Task: estimate the r2SCAN meta-GGA result for InGaZnO4 (space group R3m) with 6.25% W substitution on the Zn sublattice (7.7×10²⁰ cm⁻³) (crystal with Ga and Zn in separate layers, periodic array of neutral dopants, at the undoped r2SCAN lattice, a competing form, site symmetry m) (remark: not checked against measurements).
Answer: energy relative to the preferred configuration with 3m site symmetry 0.76 eV, average bond length around W 1.991 angstrom, shortest W nearest-neighbor distance 1.819 angstrom, largest first-shell W–neighbor separation 2.177 angstrom and W off-center displacement 0.22 angstrom

Q: What does r2SCAN+rVV10 give for heavily Si-doped γ-InSe (R3m), [Si] = 5.3×10²⁰ cm⁻³ (3.12% of In sites) (bulk layered crystal, periodic array of neutral dopants, site beside 3 Se and 1 In (in its layer's upper half, along z), at the undoped r2SCAN+rVV10 lattice, a competing form, moved to the site beside 3 Se and 1 In (in its layer's lower half, along z), site symmetry 3m) (remark: not checked against measurements)?
A: The energy relative to the preferred configuration with 3m site symmetry is 0.02 eV, the average bond length around Si is 2.425 angstrom, the shortest Si nearest-neighbor distance is 2.345 angstrom, the largest first-shell Si–neighbor separation is 2.664 angstrom and the Si off-center displacement is 0.02 angstrom.